## Zr2Al4C5 (R-3m)
DFT (PBEsol) results
mean density of states in a window of roughly ±0.4 eV centred on EF: 0.174 states/eV per atom

## ZnCuS2 (P-4m2), neutral zinc-on-copper antisite defect (Zn_Cu), cell size N_atoms = 32
DFT (PBEsol) results
mean density of states in a window of roughly ±0.4 eV centred on EF: 0.506 states/eV per atom

## 3R-CaSi2 (R-3m), silicon-site gallium (Ga_Si), 1/32 substitution
DFT (PBEsol) results
mean density of states in a window of roughly ±0.4 eV centred on EF: 0.212 states/eV per atom

## NbSiC2 (P6_3mc), neutral carbon-on-silicon antisite defect (C_Si), cell size N_atoms = 32
optB88-vdW results
mean density of states in a window of roughly ±0.4 eV centred on EF: 0.344 states/eV per atom

## Mo3TaSe8 (P-6m2), neutral selenium vacancy defect (Vac_Se) (site 3 of 4), cell size N_atoms = 36
PBE+D3(BJ) results
mean density of states in a window of roughly ±0.4 eV centred on EF: 0.258 states/eV per atom

## TaS2, free-standing 2D crystal
DFT (PBEsol) results
remark: doubtful
mean density of states in a window of roughly ±0.4 eV centred on EF: 0.606 states/eV per atom

## Ti3NbSi2Ge2 (Pmmm)
MS2 results
mean density of states in a window of roughly ±0.4 eV centred on EF: 0.549 states/eV per atom

## Al2CuPt (P4/mmm), platinum-site iridium (Ir_Pt), dopant: Ir, 12.5%
DFT (PBEsol) results
mean density of states in a window of roughly ±0.4 eV centred on EF: 0.268 states/eV per atom

## Nb2Ti3CN4 (Cm), niobium-site bismuth (Bi_Nb) (next to 2 C and 4 N), 1/6 substitution
DFT (LDA) results
mean density of states in a window of roughly ±0.4 eV centred on EF: 0.385 states/eV per atom

## (010) orthorhombic NiGe surface (Pnma), 5.2 Å slab
DFT (PBEsol) results
mean density of states in a window of roughly ±0.4 eV centred on EF: 0.551 states/eV per atom

## NiCo2S4 (I41/amd)
MS2 results
mean density of states in a window of roughly ±0.4 eV centred on EF: 0.531 states/eV per atom

## Si2CGe (P3m1), neutral germanium-on-silicon antisite defect (Ge_Si) (site 1 of 6), cell size N_atoms = 36
GFN1-xTB (tight binding) results
mean density of states in a window of roughly ±0.4 eV centred on EF: 0.114 states/eV per atom

## TiPO4 (Cmcm), phosphorus-site germanium (Ge_P), dopant: Ge, 16.7%
SCAN results
mean density of states in a window of roughly ±0.4 eV centred on EF: 0.148 states/eV per atom

## TiPt2PdSi4 (Pm), Sb substituting for Si (site 1 of 4), 6.25% Sb
DFT (r2SCAN) results
mean density of states in a window of roughly ±0.4 eV centred on EF: 0.467 states/eV per atom

## Ti4HfN5 (R-3m), neutral hydrogen interstitial (H_i), cell size N_atoms = 40
DFT (r2SCAN) results
mean density of states in a window of roughly ±0.4 eV centred on EF: 0.372 states/eV per atom

## W4S3Te5 (Pm), tungsten-site tantalum (Ta_W) (site 3 of 4), dopant: Ta, 12.5%
rev-vdW-DF2 results
mean density of states in a window of roughly ±0.4 eV centred on EF: 0.344 states/eV per atom

## TiCoSi (P31m), As substituting for Si (next to 3 Co and 6 Ti), 1 in 9
DFT (PBE) results
mean density of states in a window of roughly ±0.4 eV centred on EF: 0.766 states/eV per atom
total spin moment ms of the cell: 0.002 μB
largest local spin magnetic moment μ_spin: 0.000 μB

## Sn2S3Te (Ima2), tin-site bismuth (Bi_Sn) (next to 4 S and 2 Te), dopant: Bi, 25%
rev-vdW-DF2 results
mean density of states in a window of roughly ±0.4 eV centred on EF: 0.286 states/eV per atom

## Nb3ZrC4 (R-3m), niobium-site hafnium (Hf_Nb) (site 2 of 2), 1/12 substitution
WC results
mean density of states in a window of roughly ±0.4 eV centred on EF: 0.334 states/eV per atom

## Ti2SiGe (C2/m), As substituting for Si, 25% As
rSCAN results
mean density of states in a window of roughly ±0.4 eV centred on EF: 0.528 states/eV per atom

## Mo3Fe3Al2C2 (P-4m2), neutral Mo-on-Fe antisite (10-fold site), 30-atom cell
DFT (r2SCAN) results
mean density of states in a window of roughly ±0.4 eV centred on EF: 0.666 states/eV per atom
DOS spin polarization near EF: -25.72 %
total spin moment ms of the cell: 18.09 μB
largest local spin magnetic moment μ_spin: 2.312 μB

## Sn2Ag3Au3 (Amm2), gold-site indium (In_Au) (site 2 of 2), 1/12 substitution
DFT (PBEsol) results
remark: doubtful
mean density of states in a window of roughly ±0.4 eV centred on EF: 0.325 states/eV per atom

## In6N5P (P3m1)
DFT (PBEsol) results
mean density of states in a window of roughly ±0.4 eV centred on EF: 0.073 states/eV per atom

## VN (P6_3/mmc), nitrogen-site oxygen (O_N), dopant: O, 25%
DFT (PBE) results
mean density of states in a window of roughly ±0.4 eV centred on EF: 0.560 states/eV per atom

## AlInNSb (P3m1), neutral aluminum vacancy defect (Vac_Al), cell size N_atoms = 36
r2SCAN+rVV10 results
mean density of states in a window of roughly ±0.4 eV centred on EF: 0.194 states/eV per atom

## Nb4CN2 (I-4m2)
DFT (PBE) results
mean density of states in a window of roughly ±0.4 eV centred on EF: 0.451 states/eV per atom

## Pd3MgN3F3 (Pm)
DFT (PBE) results
mean density of states in a window of roughly ±0.4 eV centred on EF: 0.398 states/eV per atom

## Zn5La (P6/mmm)
DFT (r2SCAN) results
mean density of states in a window of roughly ±0.4 eV centred on EF: 0.354 states/eV per atom

## Ti2Cu (I4/mmm)
optB88-vdW results
mean density of states in a window of roughly ±0.4 eV centred on EF: 0.853 states/eV per atom

## Ni2AlAs (Pmn21), Zn substituting for Al, under -0.8% of biaxial strain in the (001) plane (on the ordered crystal's own axes), 25% Zn
DFT (LDA) results
mean density of states in a window of roughly ±0.4 eV centred on EF: 0.381 states/eV per atom

## TaWAl6 (P4/mmm), neutral Ta vacancy, 32-atom cell
vdW-DF-C09 results
remark: doubtful
mean density of states in a window of roughly ±0.4 eV centred on EF: 0.398 states/eV per atom

## δ-NbH2, neutral niobium vacancy defect (Vac_Nb), cell size N_atoms = 24
DFT (LDA) results
mean density of states in a window of roughly ±0.4 eV centred on EF: 0.397 states/eV per atom